Calculated properties

formula; space group; method; remark; net magnetization [Bohr magnetons per atom]; expt.
cesium potassium fluoride CsK3F4; R-3m; DFT-HSE06; -; 0.00; -
intermetallic MnCu2Be; Fm-3m; DFT-r2SCAN; -; 0.93; -
lithium chromium molybdenum chloride LiCrMoCl7; P2/c; DFT-r2SCAN; -; 0.30; -
AlB3O6; P2_1/c; r2SCAN+rVV10; -; 0.00; -
Fr3InCl6; R-3c; r2SCAN+rVV10; -; 0.00; -
rubidium lithium dysprosium bromide Rb2LiDyBr6; Fm-3m; DFT-PBE; 4f moments left out; 0.00; -
cesium lithium bromide CsLiBr2; P4/nmm; DFT-HSE06; -; 0.00; -
potassium manganese fluoride K2Mn3F12; R3m; r2SCAN+U; the magnetic order is undecided; 0.29; -
LiAgFeF6; P42nm; r2SCANh; -; 0.44; -
lanthanum bismuth nickel oxide LaBiNi2O6; R3; r2SCAN+U; -; 0.00; -
lithium magnesium nickel oxide Li2Mg5Ni3O10; P-1; DFT-r2SCAN; -; 0.00; -
intermetallic GdPt2; Imma; DFT-r2SCAN; -; 2.36; GdPt2 (Fd-3m): saturation moment per atom = 2.26 μB
barium iron oxide Ba2Fe2O5; C2; r2SCANh; -; 0.00; -
cobalt manganese sulfide CoMnS2; R-3m; DFT-r2SCAN; -; 0.00; -
GeSbI2; P3m1; DFT-r2SCAN; -; 0.00; -
EuB2C2; I4/mcm; DFT-PBE; -; 0.00; -